- TiN(111) with a mixed O/OH termination (O:OH = 2:1) filling all sites of the next N layer, surface O atom (bonded to 3 Ti, and to Hf of the adsorbate; level with the adsorbate-free surface's top heavy atom) beside the adsorbed product of the step O-H* + Hf(NMe2)4 → O-Hf(NMe2)3* + HNMe2, coverage 1.08 per nm²: r2SCAN ΔSCF on r2SCAN+rVV10 geometries (remark: its lab check passed, but had no case like this; an idealized termination; the product may have lower forms) O 1s core-electron binding energy (CEBE) from EF on a scale anchored to one measured line 531.04 eV
- NF3 adsorbed on bare anatase TiO2(101), coverage 0.86 per nm², intact: RPBE-D3//r2SCAN+rVV10 (remark: not checked against measurements; at best metastable, as a reacted form is lower in r2SCAN+rVV10) adsorption energy (negative if bound) -0.16 eV
- gaseous Rh(NMe2)⁺, quartet, cation of: (dimethylamido)rhodium: ωB97M-V//ωB97X-D3(BJ) (remark: the doublet is spin-contaminated, so the true gap may differ much; a ground state's spin is unsure) E_elec(S = 1/2) − E_elec(S = 3/2) 0.09 eV
- wurtzite aluminum nitride, Si_Al defect, charge 0, spin 1/2, about Cs symmetry, nucleus: Al with 4 N at 1.88 to 1.91 Å, 5.22 Å from the atom with the most spin, mean of 2 alike: DD-PBE0 on HSE06 geometries (remark: this charge is never the stable one; the isotropic part lacks core polarization) ²⁷Al isotropic hyperfine coupling constant 33.4 MHz, ²⁷Al dipolar hyperfine coupling b (A∥ = a_iso + 2b) 1.08 MHz
- a-InGaZnO₄ functionalized with OH at 6.9 groups/nm², F atom (bonded to B; one of 2 alike) of intact adsorbed BF3, coverage 0.86 per nm²: PBEsol ΔSCF on r2SCAN+rVV10 geometries (remark: its lab check passed, but had no case like this; one small patch, and a learned potential made the glass; the surface is metastable, as it has a lower form; partly dissociated, with a bond stretched by over 18%; a bond of the surface opens) F 1s XPS binding energy referred to the vacuum level of the surface before adsorption and calibrated to a single measured peak 690.76 eV
- reactant complex of the gas-phase ligand exchange SiH3N(CH3)2 + AlI3 → SiH3I + Al(N(CH3)2)I2, singlet: ωB97X-D3(BJ) S − S(separated reactants) at 298 K and 1 bar -189.1 J/(mol K), net Hirshfeld charge on the first reactant moiety 0.27 e
- CH2NH adsorbed on Ru/Si-terminated CsCl-type RuSi(110): r2SCAN+rVV10//rev-vdW-DF2 (remark: the same calculation in rev-vdW-DF2 missed its lab check on binding energies) adsorption free energy in the harmonic approximation at 200 °C and 10 Pa -0.02 eV, adsorption free energy in the harmonic approximation at 300 °C and 10 Pa 0.26 eV, adsorption free energy in the harmonic approximation at 400 °C and 10 Pa 0.53 eV
- gaseous Ru(allyl)I(CO)2, name: (allyl)dicarbonyliodoruthenium: PBE0-D3(BJ)//ωB97X-D3(BJ) (remark: not checked against measurements; probably a little low, as the bonds to iodine come out too short) EA (vertical) 1.52 eV, anion vertical detachment energy 2.70 eV
- isolated system of one neutral chromium atom and one neutral selenium atom, lowest electronic state found, relative to the separate atoms: scalar-relativistic r2SCAN (remark: not checked against measurements) V(r = 0.25 Å) 8641.1 eV, V(r = 0.3 Å) 5639.2 eV, V(r = 0.35 Å) 3899.9 eV, V(r = 0.4 Å) 2661.0 eV, V(r = 0.45 Å) 1851.1 eV, V(r = 0.5 Å) 1328.4 eV
- GaAs (F-43m) with C on 1.56% of the As sites (3.4×10²⁰ cm⁻³), periodic array of neutral dopants, at the undoped r2SCAN lattice, no spin-orbit coupling: TASK on r2SCAN geometries (remark: not checked against measurements) energy shift of the top of the valence band on doping, with the cores of the host atoms lined up 0.017 eV, VBM spectral weight 99 %, C character of the VBM 0.9 %, energy shift of the bottom of the conduction band on doping, with the cores of the host atoms lined up -0.092 eV, spectral weight PKm(k) of the conduction band edge state 87 %, fraction of the conduction band edge state on carbon 2.4 %
- periclase (magnesium oxide), Li_Mg defect: DD-RSH-CAM shortest Li–O bond length, q = +1 1.90 Å, off-center displacement of Li (charge state +1) 0.33 Å, shortest Li–O bond length, q = 0 1.93 Å, off-center displacement of Li (charge state 0) 0.24 Å, shortest Li–O bond length, q = -1 2.15 Å, off-center displacement of Li (charge state -1) 0.02 Å
- wurtzite zinc oxide [P6₃mc, #186], N_O defect, net spin 2 μB at charge +3 and 1 μB at charge +2: HSE (remark: one charge is never the lowest (negative U); such energies were too low in their lab check) vertical transition energy for radiative electron capture, initial charge state +3 0.46 eV, vertical excitation energy from the VBM to the defect level, initial charge state +3 2.08 eV
- the gas-phase reaction HfI4 + cyclo[NHSiH2NHSiH2] → Hf(cyclo[NSiH2NHSiH2])I3 + HI, second reactant: a molecular model of a silazane ring of two Si; surface modeled: silicon nitride: ωB97X-D3(BJ) Hf-N bond length in the first product (bond formed by the reaction) 1.96 Å, first-product Mayer bond order for the newly created Hf–N bond 1.21, Hirshfeld partial charge on the Hf atom of the first product 0.52 e, r(H–I) for the bond formed in the second product 1.61 Å, second-product Mayer bond order for the newly created H–I bond 0.99
- amorphous In-Ga oxide (In:Ga = 1:2), O atom (bonded to 2 In and 1 Ga; 3.00 Å from the defect) at interstitial H (charge -1; as a hydroxyl; nearest metals In at 2.4 Å, In at 2.7 Å, In at 2.7 Å, In at 2.8 Å and In at 3.0 Å): HSE06 on r2SCAN geometries (remark: such values missed their lab check; a learned potential made the glass; it may ionize in a larger cell; metals trap two of the electrons, and in HSE06 such forms are almost never as stable as charge +1; includes a lasting rearrangement of the glass) electric quadrupole coupling constant C_Q of the O-17 nucleus 5.23 MHz
- cristobalite-like GeSe2 [I-42d], P on Ge's site, in the growth that favours it most, with chemical potentials relative to the elements of -0.17 eV for P and -0.9 eV for Ge: r2SCAN+rVV10 with HSE06 band edges (remark: not checked against measurements) formation energy (charge +1, Fermi level at VBM) -0.65 eV, formation energy (charge 0, Fermi level at VBM) 0.88 eV, formation energy (charge -1, Fermi level at VBM) 2.29 eV, defect formation energy E^f for a mid-gap Fermi level 0.54 eV
- gaseous NbF5(CO), name: carbonylpentafluoroniobium: binary-encounter-Bethe (BEB) theory on Hartree-Fock orbitals with an ωB97M-V threshold (remark: not checked against measurements; its ionization threshold is unsure; Hartree-Fock's electronic state may differ from DFT's) total electron-impact ionization cross section at 15 eV 0.0215 Å², total electron-impact ionization cross section at 20 eV 0.547 Å², total electron-impact ionization cross section at 30 eV 3.60 Å², total electron-impact ionization cross section at 50 eV 7.19 Å², total electron-impact ionization cross section at 70 eV 8.91 Å², total electron-impact ionization cross section at 100 eV 9.85 Å²
- gas-phase reaction SiH4 → SiH2 + H2: rev-vdW-DF2//PBE0-D3(BJ) (remark: the same calculation in ωB97M-V missed its lab check on main-group barriers; the saddle lies below the separated products) enthalpy barrier at 298 K for one step 207.6 kJ/mol
- O⁺ fragment ion production via e⁻ + CF₃O → CF₃ + O⁺ + 2e⁻ in the gas phase, parent molecule: trifluoromethoxy radical: B2GP-PLYP-D3(BJ)//ωB97X-D3(BJ) (remark: not checked against measurements) thermodynamic threshold (T = 0 K) 17.70 eV
- the second transition state in the aqueous cleavage of the Ge-O bond of GeF3-OSiH3 (a cluster model of SiGe's oxide) by OH⁻, 3 further explicit waters, etchant at 1 mol/L, associative path; at this point: Ge-O forms: B3LYP-D4/C-PCM distance between the central Ge and the leaving O 1.789 Å, magnitude of the imaginary vibrational frequency 89 cm-1, interatomic distance r(Ge-O) for the developing bond 2.980 Å, angle between the forming bond and the leaving-group bond 74 degrees
- (112̄2) twin boundary in MoP with the WC structure: r²SCAN largest interstitial void radius, measured to the nearest nucleus 2.03 Å
- α-quartz silica [P3₂21, #154], P_Si–V_O center, net spin 1 μB at charge +2 and 0 μB at charge +1, in a metastable form at charge +1: HSE (remark: from an extrapolated curve; such barriers missed their lab check, and real ones can be far lower) classical electron-capture energy barrier from the crossing of the configuration-coordinate curves, initial charge +2 2.26 eV
- a 5-atom Ta cluster on W(110), unreacted with the surface: r2SCAN+rVV10 (remark: this method missed its lab check) energy of the heaped or upright form less the flat-lying form 1.67 eV
- Ir [Fm-3m], Ir divacancy: GGA-PBEsol (remark: the same calculation in r2SCAN missed its lab check on diffusion in compounds, but not in pure metals) activation barrier for hopping 1.66 eV, total diffusion activation energy (formation + migration) 5.43 eV, Em relative to the lowest metastable minimum on the path 1.38 eV
- a-InGaZnO (In:Ga:Zn = 2:1:2), O atom (of a hydroxyl; neighbours Zn at 2.09 Å (which has 4 O), In at 2.19 Å (6 O), In at 2.20 Å (6 O); H at 0.998 Å; 1.0 Å from the defect) at interstitial H (charge +1; as a hydroxyl; nearest metals In at 2.6 Å, Zn at 2.7 Å, In at 2.7 Å, In at 2.7 Å and In at 2.8 Å), 1 eV broadening, energy scale calibrated to ZnO's measured peak: r2SCAN with half a core hole (remark: such values missed their lab check; a learned potential made the glass) O K-edge onset energy (σ = 0.25 Mb) 533.16 eV, centroid energy of the O K-edge absorption spectrum between 528 and 548 eV 540.17 eV, E_peak (O K-edge XAS, peak 1 of 2) 535.2 eV, O K-edge XAS peak position (peak 2 of 2) 540.9 eV